Computed values

ωB97M-V/SMD//B3LYP-D4 with no outer waters predicts that [Ga(NH3)(H2O)5]3+ (solvent: water) (S = 0 state in an octahedral environment) has a Ga–N(NH₃) WBI of 0.49, a lowest Ga–H2O bond order (Wiberg) of 0.39 and a max. WBI(Ga–OH2) of 0.40.

harmonic transition-state theory on optB88-vdW//rev-vdW-DF2 gives cyclo[CH2CHCHCHCHCH]* → C6H6* + H* on Ni(111) (remark: the same calculation in rev-vdW-DF2 missed its lab check on barriers) a log10 k_fwd (s⁻¹) at 200 °C of 9.5, a log10 k_fwd (s⁻¹) at 300 °C of 10.1, a log10 k_fwd (s⁻¹) at 400 °C of 10.6 and a log10 kb (s⁻¹ per site, unit coverages) at 300 °C of 3.6.

r2SCAN+rVV10 predicts that the reaction Si-H + H2 → Si-H + H2 of one molecule with one Si-H bond in hydrogenated amorphous silicon nitride (SiN:H) with 20% H (modelled as Si44N62H26) (at one 1.47 Å bond picked for a low product, with the attacked Si bonded to 1 H and 3 N, and the leaving H to 1 Si) (remark: the glass is a bond-switching model; an exchange, so it measures only a rearrangement of the glass) has a ZPE correction to the reaction energy (relative to the free gas and the empty glass, by-product removed to the gas phase) of 0.00 eV.

r2SCAN+rVV10 gives the etch step *MoO2 + *Cl → MoO2Cl(g) (the Mo is an adatom, and takes Cl from the terrace) on Mo(110) whose terrace holds 3.6 Cl atoms per nm² (1.12 nm² slab cell) a change in zero-point energy from initial state to transition state of -0.01 eV.

r2SCAN gives an In atom (neighbours O at 2.09, 2.15, 2.33 and 2.44 Å; nearest metal Ga at 2.85 Å; 3.11 Å from the defect) with the most spin in its sphere at an O vacancy holding one H (charge 0; as H on metal; the missing O was bonded to 3 Ga; nearest metals Ga at 1.7 Å, Ga at 1.9 Å, Ga at 2.2 Å, In at 3.1 Å and Ga at 3.4 Å) in amorphous In-Ga-O with In:Ga = 1:5 (remark: a learned potential made the glass; this form is never the stable one in HSE06) a l = 0 component of the spin population in the atom's PAW augmentation sphere of 0.199 electrons, an α minus β p-electron population in the atom's PAW sphere of 0.071 electrons and a d contribution to the atomic spin moment inside the PAW sphere of 0.001 electrons.

PBEsol gives La on Hf's site in a stack of amorphous HfO2 between W(110) electrodes with 6.2 more O per nm² (2.7 Å from the outermost electrode plane at interface 1, site bonded to 7 O, 8.8×10¹³ cm⁻²) (remark: one site in one model; includes a wider rearrangement of the stack; not checked against measurements) a defect formation energy with EF fixed at the electrode's Fermi level and bulk dhcp La and hcp Hf as reservoirs of -0.54 eV.

PBEsol predicts that an adsorbed aluminum cluster of 2 atoms on single-layer MoS2 (lowest-energy geometry found, no chemical reaction with the support) (remark: the same calculation in r2SCAN+rVV10 missed its lab check) has a cluster binding energy per atom vs. separated adatoms on the surface (positive = bound) of 0.26 eV, an energy required to detach a single atom from the cluster onto the bare surface as an isolated adatom of 0.53 eV, a formation energy per atom relative to the bulk metal of 1.89 eV and an average energy per atom needed to remove all atoms of the cluster from the surface to vacuum as free atoms of 1.92 eV.

RPBE//r2SCAN+rVV10 gives the reaction Ca* + F* + CH3COOH(g) → Ca(CH3COO)* + HF(g) at a top Ca atom (originally bonded to 7 F) on CaF2(111) (1.52 nm² cell) (remark: not checked against measurements) a reaction energy of the ligand's uptake of 0.48 eV.

ωB97X-D3(BJ) predicts that gaseous CuCp(NMe3) (name: (cyclopentadienyl)(trimethylamine)copper) has a Hirshfeld atomic charge of Cu of 0.31 e, a sum of Hirshfeld atomic charges over the C5H5 ligand of -0.49 e and a Hirshfeld charge on the trimethylamine ligand of 0.19 e.

ωB97M-V/SMD//B3LYP-D4 gives the first intermediate in the aqueous cleavage of the Ge-O bond of Ge(OH)2F-OSiH3 (a cluster model of SiGe's oxide) by water (3 further explicit waters, in pure water, associative path; at this point: adduct) a Wiberg bond order between the central Ge and the leaving O of 0.70, an IAO atomic charge at the Ge centre of 1.78 e and an IAO-derived partial atomic charge on the O being displaced of -0.99 e.

r2SCAN-D4//ωB97X-D3(BJ) gives the gas-phase dissociative ionization e⁻ + i-C4H10 → tBu⁺ + H + 2 e⁻ (parent molecule: isobutane) a thermochemical reaction threshold ΔE(0 K) of 10.56 eV.

HSE06 + transition-state theory with r2SCAN prefactors predicts that a H2 molecule at an interstitial site in amorphous InGaZnO with an In:Ga:Zn ratio of 2:1:1 (averaged over sites bordering voids) (remark: a learned potential made the glass; not checked against measurements) has a decimal logarithm of the per-second rate of the lowest-barrier step from H2 to a metal-bonded H plus a hydroxyl group at 100 °C, charge 0 of 5.9, a decimal logarithm of the per-second rate of the lowest-barrier step from H2 to a metal-bonded H plus a hydroxyl group at 250 °C, charge 0 of 7.6 and a decimal logarithm of the per-second rate of the lowest-barrier step from H2 to a metal-bonded H plus a hydroxyl group at 400 °C, charge 0 of 8.6.

optB88-vdW//rev-vdW-DF2 gives AlH2(acac) adsorbed on Al/Rh-terminated RhAl(110) (acac: acetylacetonate) (remark: the same calculation in rev-vdW-DF2 missed its lab check on binding energies) a harmonic Gibbs free energy of adsorption at 10 Pa and 200 °C of -1.70 eV, a harmonic Gibbs free energy of adsorption at 10 Pa and 300 °C of -1.42 eV and a harmonic Gibbs free energy of adsorption at 10 Pa and 400 °C of -1.15 eV.

r2SCAN predicts that HfO2 (polar orthorhombic Pca2₁) doped with Ga on 18.8% of the cation sublattice and charge-balanced by vacancies on 4.69% of O sites (relaxed lattice parameters and positions (zero stress), one Hf26Ga6O61 SQS, no configurational averaging) (remark: not checked against measurements) has a bulk modulus (Voigt–Reuss–Hill average) of 172 GPa and a G_VRH of 84 GPa.

PBEsol gives a free-standing [110] NW (diameter 0.46 nm) of Co-Al compound CoAl in Pm-3m, No. 221 (6-atom Al3Co3 repeat unit) (remark: partly reconstructed from the ideal cut) an average bond length change upon relaxation from the ideal cut of 2.3 % and a max. NW cross-sectional width (nucleus to nucleus) of 3.4 Å.

r2SCAN predicts that rhenium boride (Re3B) in Cmcm, No. 63 (remark: not checked against measurements; the phonons aren't converged; the lattice has imaginary phonons at 295 K in one or more functionals) has a ρ₀λ product along a (constant mean free path approximation) of 7.24 ×10⁻¹⁶ Ω m², a ρλ along the b axis at constant λ of 15.9 ×10⁻¹⁶ Ω m², a c-axis ρ₀λ figure of merit in the constant-mean-free-path approximation of 8.29 ×10⁻¹⁶ Ω m² and a ρλ averaged over directions at constant λ of 9.33 ×10⁻¹⁶ Ω m².

ωB97X-D3(BJ) gives gaseous AsF2Cl⁻ (doublet, anion of: chlorodifluoroarsine) a Hirshfeld atomic charge of As of 0.16 e, a minimum Hirshfeld atomic charge q(F) of -0.35 e, a maximum Hirshfeld partial charge among the F atoms of -0.25 e, a Hirshfeld atomic charge of Cl of -0.57 e, a Hirshfeld spin population on the As atom of 0.83 and a minimum Hirshfeld atomic spin population ρs(F) of 0.06.

r2SCAN predicts that Ce-doped polar orthorhombic HfO2 (Pca2₁) with Ce on 6.25% of cation sites (Hf30Ce2O64 SQS (one configuration), (111) film strained biaxially by +1%, collective polarization reversal, anions crossing the cation planes, Pbcm-mediated) (remark: not checked against measurements) has a ferroelectric switching energy barrier of 184.4 meV per formula unit, an energy of the switched state relative to the initial state, with the dopant sites unchanged of -3.1 meV per formula unit and a half the switched polarization along c of 72.2 μC/cm2.

LDA gives o-HfO2 (Pca2₁, polar) ((001) thin film, 0% biaxial misfit strain, collective polarization reversal with O²⁻ moving across the cation layers, via space group Pbcm) (remark: not checked against measurements) a ferroelectric switching energy barrier of 168.7 meV per formula unit and a half the switched polarization along c of 67.4 μC/cm2.

HSE06 predicts that a tantalum interstitial in ordered Ga0.125Al0.875N in Cm, No. 8 (alloy with an ordered atomic arrangement) (remark: a lower state may be missing; this method missed its lab check) has a highest thermodynamically stable charge state of 5 e and a lowest stable charge state of -1 e.

r2SCAN+rVV10 predicts that hexafluoroacetylacetone (enol) adsorbed on hydroxylated hexagonal La2O3(0001), with 10.0 OH per nm² (intact molecule, surface coverage 0.83 nm^-2) (remark: one of several forms of this termination; the surface is metastable, as it has a lower form; a bond of the surface opens) has a net charge of the adsorbed species by Bader partitioning of -0.43 e and an adsorbate-induced shift of the vacuum level of 1.34 eV.

r2SCAN + Boltzmann transport with a constant mean free path predicts that hafnium ruthenium silicide (HfRuSi) in P-62m, No. 189 (r2SCAN-relaxed structure) (remark: this method missed its lab check; so anisotropic that a polycrystal's value can lie far from the mean) has an apparent carrier conc. n_Hall at 295 K (from magnitude of avg. RH) of 1.37 ×10²² cm⁻³ and a 295 K Hall mobility per nm of MFP of 2.97 cm²/(V s).

transition-state theory with Eckart tunneling on PBE0-D3(BJ)//ωB97X-D3(BJ) gives the gas-phase silylation AlH(CH3)2 + SiHCl3 → Al(SiCl3)(CH3)2 + H2 (remark: not checked against measurements) a decadic logarithm of the reaction rate constant in cm³ per molecule per second at 100 °C in the high-pressure limit of -24.3, a decadic logarithm of the reaction rate constant in cm³ per molecule per second at 200 °C in the high-pressure limit of -22.3, a decadic logarithm of the reaction rate constant in cm³ per molecule per second at 300 °C in the high-pressure limit of -21.0 and a decadic logarithm of the reaction rate constant in cm³ per molecule per second at 400 °C in the high-pressure limit of -20.0.

detailed balance with unit sticking on optB88-vdW//rev-vdW-DF2 predicts that Si2Cl6 on Ni/Si-terminated NiSi(111) (remark: the same calculation in rev-vdW-DF2 missed its lab check on binding energies) has a log10(k_des/s⁻¹) at 200 °C of 10.1, a log10(k_des/s⁻¹) at 300 °C of 11.2 and a log10(k_des/s⁻¹) at 400 °C of 11.9.

r2SCAN ΔSCF gives an In atom (with a share of the trapped electrons; neighbours O at 2.12, 2.16 and 2.28 Å; nearest metal Zn at 2.60 Å; 1.79 Å from the defect) at an O vacancy (charge 0; the missing O was bonded to 1 In and 2 Zn; nearest metals Zn at 1.6 Å, In at 1.8 Å, Zn at 2.1 Å, Zn at 3.8 Å and In at 4.0 Å) in low-density non-crystalline InGaZnO4 (mass density 5.24 g/cm³) (remark: not checked against measurements; a learned potential made the glass) an In 3d binding energy relative to the average for indium in the defect-free film of -0.06 eV.

r2SCAN predicts that a Zn atom (bonded to 4 O; 2.49 Å from the defect) at interstitial H (charge +1; as a hydroxyl; nearest metals Zn at 2.5 Å, Zn at 2.5 Å, Zn at 2.5 Å, Zn at 2.6 Å and Zn at 2.7 Å) in amorphous In-Zn-O with In:Zn = 1:3 (remark: such values missed their lab check; a learned potential made the glass) has a ⁶⁷Zn quadrupole coupling C_Q (eQV_zz/h) of -22.9 MHz and an EFG tensor asymmetry of 0.53.

r2SCAN ΔSCF on HSE06 geometries predicts that an N atom (bonded to 3 Si at 1.61 to 1.73 Å; 3.4 Å from the defect's centre; 5.6 Å into the amorphous Si3N4 from the interface at the N face (000-1) of Al0.25Ga0.75N) at an N vacancy (charge 0; spin moment 1 μB; 3.4 Å into the amorphous Si3N4 from the interface at the metal face (0001) of Al0.25Ga0.75N) in a stack of Si3N4 on the polar planes of Al0.25Ga0.75N (remark: atoms' shifts narrowly missed their lab check; one small model of the interface; the mean of any spin-split line) has a N 1s CLS vs. the same atom with the defect absent of -0.56 eV.

PBEsol + transition-state theory with r2SCAN vibrations gives the Cu-Al compound CuAl in C2/m, No. 12 (0.2 at% Al above stoichiometry, axes chosen so that β = 125°) (remark: the same calculation in r2SCAN missed its lab check on diffusion in compounds; leaves out a mechanism that could be faster; a lower path may exist) an Arrhenius activation energy of the b-axis mass-transport diffusion coefficient of complete formula units (not a tracer coefficient) at 300 °C of 1.48 eV, a log10 of the mass-transport (not tracer) diffusion coefficient of whole formula units in cm²/s at 100 °C along the b axis of -22.8, a log10 of the mass-transport (not tracer) diffusion coefficient of whole formula units in cm²/s at 300 °C along the b axis of -15.7 and a log10 of the mass-transport (not tracer) diffusion coefficient of whole formula units in cm²/s at 400 °C along the b axis of -13.8.

B2GP-PLYP-D3(BJ)//ωB97X-D3(BJ) predicts that the gas-phase ion-pair dissociation e⁻ + IrClBr3 → IrBr3⁺ + Cl⁻ + e⁻ (remark: not checked against measurements; a ground state's spin is unsure) has a thermochemical reaction threshold ΔE(0 K) of 7.80 eV.

r2SCAN+rVV10 predicts that the reaction SiH2Cl2(g) → SiH2Cl* + Cl* (dissociative adsorption; SiH2Cl goes to the Si atom and Cl to the Ga atom) at the two atoms of one dimer (bare Si and bare Ga) on otherwise H-covered Si(001)-2×1 (2.36 nm² cell) has a ΔZPE‡ (transition state minus adsorbed state) of -0.02 eV, a zero-point correction to ETS, with the separated reactants as the zero of energy of 0.00 eV, a zero-point energy correction to the adsorption energy before reaction of 0.02 eV and a ZPE correction to the reaction energy, separated reactants → product of -0.01 eV.

DD-r2SCAN predicts that substitutional nitrogen on the carbon site neighboring substitutional fluorine on the carbon site in 4H-SiC (ground-state configuration in each charge state) (remark: not checked against measurements) has a relaxation volume in charge state 0 of 5.4 Å³, a rate of change of formation energy with (001) in-plane biaxial tensile strain at charge 0 of 61 meV/%, a lowest slope of formation energy vs. tensile strain among defect orientations, uniaxial stress along [100], charge 0 of -40 meV/% and a strain derivative of the defect formation energy for uniaxial stress along [100] (tensile strain positive), charge state 0, maximum over defect orientations of 125 meV/%.

PBEsol at r2SCAN's lattice predicts that a hydrogen interstitial neighboring an oxygen vacancy defect in α-Al2O3 (charge +1, C2 symmetry, local vibrational mode: the 3rd highest of 3) (remark: the H fills the vacancy) has a harmonic vibrational frequency of 912 cm-1.